crystal, system, theory, remark, harmonic vibrational frequency [cm^-1], harmonic frequency of the deuterated isotopologue (D replacing H) [cm^-1]
hydroxylated (101) face of α-cristobalite SiO2 with 4.9 OH nm⁻² present as single silanols, "band of the antisymmetric Si-O stretch of O bonded to two Si (one mode per cell) at the reacting site before the step O-SiMe3* + ZrCl4 → O-ZrCl3* + SiMe3Cl (earlier: SiMe3(NMe2) binds at O-H and loses NMe2 as HNMe2), computational cell 1.6 nm² in area", r²SCAN+rVV10, such values missed their lab check in r2SCAN+rVV10, 1085, 1085